Calculated properties

compound & case & method & remark & optical effective mass along a (undoped host with as many electrons in rigid bands) [m_e] & optical effective mass along b (undoped host with as many electrons in rigid bands) [m_e] & optical effective mass along c (undoped host with as many electrons in rigid bands) [m_e] \\
\hline
MgZnO$_{2}$ in space group Pmc2₁ doped to 2.6×10²¹ cm⁻³ with H on the O sublattice (6.25% of sites) & ordered alloy, periodic array of neutral dopants, site beside 2 Mg and 2 Zn, at the undoped r2SCAN lattice, site symmetry m, no spin-orbit coupling & r2SCAN & the same calculation in HSE06 missed its lab check; another form is close in energy, and other methods may prefer it & 0.591 & 0.612 & 0.599 \\